Simulation summary

crystal  space group  system  method  remark  result
[NiF2(H2O)4] in water  -  octahedral, S = 1  B3LYP-D4/C-PCM with 12 explicit outer waters  -  mean distance from nickel to the coordinated fluorine atoms 2.038 angstrom; average Ni–O_w bond distance 2.107 angstrom; number of hydrogen bonds donated to outer-sphere water molecules 8; count of accepted hydrogen bonds from outer-sphere water 7
Al(CH3)3* + RhF6* → Al(CH3)3F* + RhF5* on RhAl(110) (Al/Rh termination)  -  -  RPBE//rev-vdW-DF2  a lower minimum lies just before the saddle; further bonds break past the saddle; the top lies below the separated reactants or products  barrier height from the separately adsorbed reactants -0.72 eV
the gas-phase dissociation MoCl3Br → MoCl2Br + Cl  -  -  ωB97M-V//ωB97X-D3(BJ)  not checked against measurements  BDE at 0 K 3.32 eV
palladium indium phosphide (Pd5InP)  P4/mmm  r2SCAN-relaxed structure  r2SCAN + SOC  -  average carrier speed at the Fermi level 7.01 ×10⁵ m/s